{"compound": "BaGdCo2O5", "space_group": "P4/mmm, #123", "method": "r2SCAN+U", "gadolinium site moment [Bohr magnetons]": 6.89}
{"compound": "CsPbPuS3", "space_group": "P21/m, #11", "method": "r2SCAN+rVV10", "plutonium site moment [Bohr magnetons]": 4.73}
{"compound": "BiNiTeO6", "space_group": "P-31c, #163", "method": "r2SCAN+U", "bismuth site moment [Bohr magnetons]": -0.04, "nickel site moment [Bohr magnetons]": 1.37, "oxygen site moment [Bohr magnetons]": -0.06}
{"compound": "EuCl2·2H2O", "space_group": "C2/c, #15", "method": "r2SCAN+rVV10", "europium site moment [Bohr magnetons]": 6.82}
{"compound": "UAs", "space_group": "Pm-3m", "method": "r2SCAN meta-GGA", "uranium site moment [Bohr magnetons]": 2.59, "arsenic site moment [Bohr magnetons]": -0.21, "experiment": "UAs (Fm-3m): ordered moment 2.2 μB (for U)"}
{"compound": "Ag2RuBr6", "space_group": "R-3, #148", "method": "r2SCAN+rVV10", "silver site moment [Bohr magnetons]": 0.09, "ruthenium site moment [Bohr magnetons]": 1.08, "bromine site moment [Bohr magnetons]": 0.07}
{"compound": "Heusler Co2FeGa", "method": "r2SCAN meta-GGA", "cobalt site moment [Bohr magnetons]": 1.32, "iron site moment [Bohr magnetons]": 2.95, "gallium site moment [Bohr magnetons]": -0.07}
{"compound": "Sr3NiRhO6", "space_group": "R-3c, #167", "method": "r2SCAN meta-GGA", "nickel site moment [Bohr magnetons]": 1.52, "rhodium site moment [Bohr magnetons]": -0.42}
{"compound": "LuMnRh2", "space_group": "Fm-3m, #225", "method": "r2SCAN meta-GGA", "lutetium site moment [Bohr magnetons]": -0.08, "manganese site moment [Bohr magnetons]": 4.06, "rhodium site moment [Bohr magnetons]": 0.39}
{"compound": "C22H28MnN4O6", "space_group": "P-1, #2", "method": "r2SCAN+rVV10", "manganese site moment [Bohr magnetons]": 4.23}
{"compound": "ordered MnSb0.75As0.25", "space_group": "P-6m2, #187", "method": "r2SCAN meta-GGA", "arsenic site moment [Bohr magnetons]": -0.17}
{"compound": "BaCaNi", "space_group": "C2/m, #12", "method": "r2SCAN+rVV10", "nickel site moment [Bohr magnetons]": 0.10}